DFT results

[r2SCAN+rVV10] ZnInGeAs3 [#8] (remark: may be too low, without LO-TO splitting): upper limit of the phonon spectrum = 281 cm^-1
[r2SCAN+U] LiSrCoF6 [P21/c]: upper limit of the phonon spectrum = 603 cm^-1, highest LO phonon frequency at Γ = 603 cm^-1, ⟨ω_ph⟩ = 268 cm^-1, Debye temperature θ_D from the average phonon frequency = 515 K, largest gap in the vibrational density of states (VDOS) = 0 cm^-1, ZPE = 49.9 meV per atom
[r2SCAN] iron cobalt arsenide (FeCoAs) [#189] (remark: may be too low, without LO-TO splitting): upper limit of the phonon spectrum = 334 cm^-1
[r2SCAN] SrSe2O5 (strontium diselenite) [#2]: upper limit of the phonon spectrum = 908 cm^-1, highest LO phonon frequency at Γ = 908 cm^-1, ⟨ω_ph⟩ = 335 cm^-1, Debye temperature θ_D from the average phonon frequency = 642 K, largest gap in the vibrational density of states (VDOS) = 160 cm^-1, ZPE = 62.3 meV per atom
[r2SCAN] CuTi2O2(PO4)2 [#14]: upper limit of the phonon spectrum = 1206 cm^-1, highest LO phonon frequency at Γ = 1205 cm^-1, ⟨ω_ph⟩ = 477 cm^-1, Debye temperature θ_D from the average phonon frequency = 916 K, largest gap in the vibrational density of states (VDOS) = 154 cm^-1, ZPE = 88.8 meV per atom
[r2SCAN] Ba3Ge2B6O16 [#2]: upper limit of the phonon spectrum = 1439 cm^-1, highest LO phonon frequency at Γ = 1429 cm^-1, ⟨ω_ph⟩ = 533 cm^-1, Debye temperature θ_D from the average phonon frequency = 1022 K, largest gap in the vibrational density of states (VDOS) = 102 cm^-1, ZPE = 99.1 meV per atom
[r2SCAN] bismuth copper nickel sulfide (BiCuNiS3) [#19]: upper limit of the phonon spectrum = 355 cm^-1, ⟨ω_ph⟩ = 202 cm^-1, Debye temperature θ_D from the average phonon frequency = 387 K, largest gap in the vibrational density of states (VDOS) = 20 cm^-1, ZPE = 37.5 meV per atom, specific heat capacity at constant volume c_V (T = 298 K) = 0.318 J g⁻¹ K⁻¹
[r2SCAN] AgMg3(CO3)4 [#5] (remark: may be too low, without LO-TO splitting): upper limit of the phonon spectrum = 1612 cm^-1
[r2SCAN] MgTi2O5 (magnesium dititanate) [#36]: upper limit of the phonon spectrum = 888 cm^-1, highest LO phonon frequency at Γ = 888 cm^-1, ⟨ω_ph⟩ = 397 cm^-1, Debye temperature θ_D from the average phonon frequency = 762 K, largest gap in the vibrational density of states (VDOS) = 20 cm^-1, ZPE = 73.9 meV per atom
[r2SCAN] ZnO (zinc oxide) [#156]: upper limit of the phonon spectrum = 563 cm^-1, highest LO phonon frequency at Γ = 562 cm^-1, ⟨ω_ph⟩ = 319 cm^-1, Debye temperature θ_D from the average phonon frequency = 611 K, largest gap in the vibrational density of states (VDOS) = 118 cm^-1, ZPE = 59.2 meV per atom; vs expt.: ZnO (wurtzite, P63mc): zone-centre LO phonon = 579 cm⁻¹ (E1, Raman), Debye temperature = 415.8 K (single crystal, 293 K, from elastic constants, ultrasonic pulse)
[r2SCAN] scandium cobalt carbide (ScCo3C) [#221]: upper limit of the phonon spectrum = 683 cm^-1, ⟨ω_ph⟩ = 280 cm^-1, Debye temperature θ_D from the average phonon frequency = 537 K, largest gap in the vibrational density of states (VDOS) = 241 cm^-1, ZPE = 52.0 meV per atom, specific heat capacity at constant volume c_V (T = 298 K) = 0.448 J g⁻¹ K⁻¹
[r2SCAN+U] CsMn2V2O7Cl [#28]: upper limit of the phonon spectrum = 943 cm^-1, highest LO phonon frequency at Γ = 938 cm^-1, ⟨ω_ph⟩ = 331 cm^-1, Debye temperature θ_D from the average phonon frequency = 634 K, largest gap in the vibrational density of states (VDOS) = 204 cm^-1, ZPE = 61.5 meV per atom
[r2SCAN+U] Sr2WMoO6 [P21/c]: upper limit of the phonon spectrum = 813 cm^-1, ⟨ω_ph⟩ = 315 cm^-1, Debye temperature θ_D from the average phonon frequency = 604 K, largest gap in the vibrational density of states (VDOS) = 98 cm^-1, ZPE = 58.6 meV per atom, specific heat capacity at constant volume c_V (T = 298 K) = 0.364 J g⁻¹ K⁻¹
[r2SCAN] yttrium magnesium aluminum sulfide (Y3MgAlS7) [#173]: upper limit of the phonon spectrum = 499 cm^-1, highest LO phonon frequency at Γ = 499 cm^-1, ⟨ω_ph⟩ = 225 cm^-1, Debye temperature θ_D from the average phonon frequency = 432 K, largest gap in the vibrational density of states (VDOS) = 64 cm^-1, ZPE = 41.9 meV per atom
[r2SCAN] potassium lithium cobalt hydride (K2LiCoH6) [#164]: upper limit of the phonon spectrum = 1758 cm^-1, ⟨ω_ph⟩ = 734 cm^-1, Debye temperature θ_D from the average phonon frequency = 1408 K, largest gap in the vibrational density of states (VDOS) = 435 cm^-1, ZPE = 136.5 meV per atom, specific heat capacity at constant volume c_V (T = 298 K) = 0.832 J g⁻¹ K⁻¹
[r2SCAN+rVV10] HfCl4 (hafnium tetrachloride) [#13]: upper limit of the phonon spectrum = 399 cm^-1, highest LO phonon frequency at Γ = 399 cm^-1, ⟨ω_ph⟩ = 174 cm^-1, Debye temperature θ_D from the average phonon frequency = 333 K, largest gap in the vibrational density of states (VDOS) = 56 cm^-1, ZPE = 32.3 meV per atom